α-cristobalite SiO2(101) slab bearing 4.9 single silanols (≡Si-OH) per square nanometer of surface, band of the O-H stretch of hydrogen-bonded OH bonded to Ta (one mode per cell) at the reacting site before the step Ta-O-H* + HfCl4 → Ta-O-HfCl3* + HCl (earlier: TaCl5 binds at O-H and loses Cl as HCl, then H2O replaces the grafted group's Cl with OH, releasing HCl (four times)), slab model with a cell area of 1.6 nm² / rev-vdW-DF2 / average length of the stretching bonds: 0.989 Å